PBEsol ΔSCF on r2SCAN+rVV10 geometries gives a surface Ti atom (bonded to 5 N, and to W of the adsorbate; level with the adsorbate-free surface's top heavy atom) beside the adsorbed product of the step W(CO)6 → W(CO)5* + CO* on clean TiN(100) (coverage 0.86 per nm²) (remark: its lab check passed, but had no case like this; the program warned about the relaxation's electronic state; the product may have lower forms) a Ti 2p3/2 CLS relative to the substrate component of 0.21 eV.

HSE06 ΔSCF on r2SCAN+rVV10 geometries gives a Ti atom (in Br2Ti; bonded to 2 Br, and to 2 O of the surface) of the adsorbed product of the step O-H* + O-TiBr3* → (O)2TiBr2* + HBr (earlier: TiBr4 binds at O-H and loses Br as HBr) on hydroxylated anatase TiO2(001) surface (4.7 terminal OH/nm²) (coverage 0.78 per nm²) (remark: not checked against measurements; the real surface's full reconstruction is left out; the product may have lower forms; less sure for a transition metal in a compound) a ΔBE(Ti 2p3/2) vs. gas-phase TiBr4 (reference Ti bonded to 4 Br) of -1.11 eV.